Computed values

1. Ti3Pt2NiSi3 (P3m1): DFT-PBEsol elastic modulus C13 111.7 GPa, elastic modulus C33 308.9 GPa, elastic modulus C44 74.17 GPa, Poisson's ratio (Voigt–Reuss–Hill average) 0.304, speed of sound (longitudinal, polycrystalline) 5.953 km s⁻¹, aggregate shear-wave velocity VS 3.157 km s⁻¹
2. Hg₂Cd₅S₇ (I-4m2, #119): DFT-PBEsol elastic modulus C13 54.79 GPa, elastic modulus C33 73.00 GPa, elastic modulus C44 25.66 GPa, Poisson's ratio (Voigt–Reuss–Hill average) 0.372, speed of sound (longitudinal, polycrystalline) 3.851 km s⁻¹, aggregate shear-wave velocity VS 1.740 km s⁻¹
3. Zr₂WAl (P4/mmm, #123), on the lattice of Ti2WAl: optPBE-vdW elastic modulus C13 187.0 GPa, elastic modulus C33 294.2 GPa, elastic modulus C44 96.16 GPa, Poisson's ratio (Voigt–Reuss–Hill average) 0.346, speed of sound (longitudinal, polycrystalline) 5.829 km s⁻¹, aggregate shear-wave velocity VS 2.827 km s⁻¹
4. MnPd2PtNi4 (P4/mmm): DFT-HSE06 elastic modulus C13 108.2 GPa, elastic modulus C33 193.0 GPa, elastic modulus C44 94.75 GPa, highest spin moment of any atom 4.306 μB, Poisson's ratio (Voigt–Reuss–Hill average) 0.295, speed of sound (longitudinal, polycrystalline) 4.630 km s⁻¹